First-principles data

In substituting for Cr in WMo2CrN4 [P-3m1] (1 in 4) was studied in MACE-MPA-0 (machine-learned potential), where its energy of substitution equals 2.86 eV.
Within PBE+D3(BJ), a Se-on-N substitution in AlIn3NSb3 [R3m, rhombohedral] (under +1.2% of biaxial strain in the (0001) plane (on the ordered crystal's own axes), 1 in 4) (remark: doubtful: it includes the strain energy of another functional's geometry) is found to have an energy of substitution of -1.83 eV.
Sc substituting for Cr in rutile CrO2 [P42/mnm] (1 in 8) was studied in GGA-PBEsol, where its energy of substitution equals -2.66 eV.
A Ti-on-Hf substitution in 1T-hafnium disulfide (1 in 9) was studied in PET-MAD-S 1.6+D3(BJ) (machine-learned potential), where its energy of substitution equals 1.01 eV.
Within rSCAN, a Ga-on-Si substitution (site 4 of 5) in SiGe [Cm, monoclinic] (1 in 15) (remark: doubtful: it includes the strain energy of another functional's geometry) is found to have an energy of substitution of 0.29 eV.
An Ag-on-Cd substitution in beta-H2CdO2 (under +1% of biaxial strain in the (0001) plane (on the ordered crystal's own axes), 1 in 6) was studied in rev-vdW-DF2, where its energy of substitution equals 2.82 eV.
Within GGA-PBEsol, Se substituting for N in BaN2 [C2/c] (1 in 16) is found to have an energy of substitution of 0.83 eV.
Within PET-OMAD-S (machine-learned potential), a Ge-on-As substitution in Al4P3As [R3m, rhombohedral] (1 in 4) is found to have an energy of substitution of 1.74 eV.